{"formula": "dehydrated amorphous SiO2 with 1.4 free OH groups per nm² and strained, exposed Si atoms", "case": "GeCl4 adsorbed, A = 1.45 nm² per cell", "xc": "HSE06-D3(BJ)//r²SCAN+rVV10", "remark": "not checked against measurements; one patch of a glass that a learned potential made; the slab has a lower form", "molecular E_ads, negative for exothermic adsorption [eV]": -0.72}